compound  space group  system  theory  remark  result
rhombohedral InAlO3 (indium aluminum oxide)  R3m  -  DFT (PBE)  doubtful  density of states N(E) averaged over approximately EF ± 0.2 eV 0.133 states/eV per atom
monoclinic Co3PdGeSi3  Pm  -  revPBE  -  density of states N(E) averaged over approximately EF ± 0.2 eV 0.446 states/eV per atom
trigonal NbSnSSe3  P3m1  -  rev-vdW-DF2  -  density of states N(E) averaged over approximately EF ± 0.2 eV 0.560 states/eV per atom
AuCu3-type YSn3  Pm-3m  on the lattice of YIn3  DFT (PBE)  -  density of states N(E) averaged over approximately EF ± 0.2 eV 0.548 states/eV per atom; mean Fermi velocity ⟨vF⟩ 7.348 10⁵ m/s; isotropic shear modulus μ (Hill approximation) 20.96 GPa; modulus of elasticity (Hill average) 57.20 GPa; C11 84.12 GPa; C12 63.42 GPa
Fe2CoPt  Pmmm  -  WC  -  density of states N(E) averaged over approximately EF ± 0.2 eV 1.120 states/eV per atom; mean Fermi velocity ⟨vF⟩ 2.821 10⁵ m/s; degree of spin polarisation around EF -46.26 %; largest atomic spin magnetic moment 2.633 μ_B
orthorhombic TaTiO4 (tantalum titanium oxide)  Cmmm  (100)-plane biaxial strain: -1.5%  WC  -  density of states N(E) averaged over approximately EF ± 0.2 eV 0.537 states/eV per atom; degree of spin polarisation around EF 37.01 %; largest atomic spin magnetic moment 0.369 μ_B
fluorite-type Al2Cu  Fm-3m  -  DFT (PBEsol)  -  density of states N(E) averaged over approximately EF ± 0.2 eV 0.281 states/eV per atom; mean Fermi velocity ⟨vF⟩ 11.49 10⁵ m/s
orthorhombic HfZr3N4 (hafnium zirconium nitride)  Cmmm  -  DFT-LDA  -  density of states N(E) averaged over approximately EF ± 0.2 eV 0.324 states/eV per atom
cubic Au-Hg compound AuHg3  Pm-3m  -  LAK  -  density of states N(E) averaged over approximately EF ± 0.2 eV 0.373 states/eV per atom
ZrTiSe4 (zirconium titanium selenide)  -  isolated sheet, both in-plane lattice constants changed by +0.5%  GFN1-xTB (tight binding)  -  density of states N(E) averaged over approximately EF ± 0.2 eV 0.579 states/eV per atom; ΔE vs. the undeformed cell 0.322 meV/atom; average in-plane stress (tensile positive) 0.210 N/m
trigonal MoSiC2  P3m1  -  revTPSS  -  density of states N(E) averaged over approximately EF ± 0.2 eV 0.422 states/eV per atom
VNbO4  Cmmm  -  DFT-LDA  -  density of states N(E) averaged over approximately EF ± 0.2 eV 0.605 states/eV per atom; degree of spin polarisation around EF 78.83 %; largest atomic spin magnetic moment 1.170 μ_B